Calculated properties

Formula & Space group & System & Functional & Remark & Result \\
\hline
Sr2PtCu & P63/mmc & -1.5% biaxial strain in the (0001) plane & CHGNet 0.3.0 (machine-learned potential) & - & energy relative to the unstrained cell 3.338 meV/atom; mean in-plane stress, positive in tension -1.106 GPa \\
C54 titanium digermanide & - & +1% biaxial strain in the (010) plane, other dimensions held & PET-OMAD-S (machine-learned potential) & - & energy relative to the unstrained cell 3.215 meV/atom; mean in-plane stress, positive in tension 3.236 GPa \\
Hf3ZrO8 & I-42m & +1% biaxial strain in the (001) plane & DFT (PBEsol) & - & energy relative to the unstrained cell 3.961 meV/atom; mean in-plane stress, positive in tension 5.691 GPa \\
YIrAgAl5 & C2/m & -1% uniaxial strain along [010] & SevenNet-0 (machine-learned potential) & - & energy relative to the unstrained cell 0.320 meV/atom; uniaxial stress, positive in tension -0.532 GPa \\
Mg3HgZn4Se8 & P3m1 & -3% biaxial strain in the (0001) plane & DFT (r2SCAN) & - & energy relative to the unstrained cell 15.38 meV/atom; mean in-plane stress, positive in tension -3.366 GPa \\
Ti2ZnGa3 & Cmmm & -1.5% uniaxial strain along [100], other dimensions held & MACE-MPA-0 (machine-learned potential) & - & energy relative to the unstrained cell 1.947 meV/atom; uniaxial stress, positive in tension -2.732 GPa \\
Zr$_{3}$NiO & Cmcm & -3% biaxial strain in the (001) plane & PET-MAD-S 1.6 (machine-learned potential) & - & energy relative to the unstrained cell 25.04 meV/atom; mean in-plane stress, positive in tension -8.625 GPa \\
Sr$_{2}$CaBr$_{6}$ & C2/m & +0.75% uniaxial strain along [001] & rev-vdW-DF2 & - & energy relative to the unstrained cell 0.176 meV/atom; uniaxial stress, positive in tension 0.228 GPa \\
Hf$_{2}$PtGe & P2$_{1}$/m & +0.5% biaxial strain in the (001) plane & PET-OMat-S (machine-learned potential) & - & energy relative to the unstrained cell 0.089 meV/atom; mean in-plane stress, positive in tension 0.465 GPa \\
rutile-type ruthenium oxide & - & -2% biaxial strain in the (001) plane & MACE-MPA-0 (machine-learned potential) & - & energy relative to the unstrained cell 6.639 meV/atom; mean in-plane stress, positive in tension -5.108 GPa \\
Ca$_{4}$Ni$_{4}$Al & C2/m & +1.5% biaxial strain in the (010) plane & HISS & - & energy relative to the unstrained cell 2.668 meV/atom; mean in-plane stress, positive in tension 1.394 GPa \\
Ni$_{3}$CuAl$_{2}$ & P3m1 & +1.2% biaxial strain in the (11-20) plane & EAM (force field) & doubtful: it relaxed to a cell whose proportions differ from the given one's by over 8% & energy relative to the unstrained cell 1.498 meV/atom; mean in-plane stress, positive in tension 1.558 GPa \\
PtPd3Ge4 & Pm & +1.12% shear strain between [100] and [010] & PET-MAD-S 1.6 (machine-learned potential) & - & energy relative to the unstrained cell 0.389 meV/atom; shear stress 0.704 GPa \\
ordered Cd$_{0.8}$Zn$_{0.2}$Se & I$\bar{4}$ & -2.4% biaxial strain in the (001) plane & SevenNet-l3i5+D3(BJ) (machine-learned potential) & - & energy relative to the unstrained cell 4.002 meV/atom; mean in-plane stress, positive in tension -0.987 GPa \\
ordered In$_{0.25}$Al$_{0.75}$P & Amm2 & +2% biaxial strain in the (100) plane, other dimensions held & MACE-MPA-0 (machine-learned potential) & - & energy relative to the unstrained cell 11.60 meV/atom; mean in-plane stress, positive in tension 4.049 GPa \\
NiO & Fm-3m & +0.8% biaxial strain in the (001) plane & SevenNet-0 (machine-learned potential) & not the ground state & energy relative to the unstrained cell 1.006 meV/atom; mean in-plane stress, positive in tension 2.134 GPa \\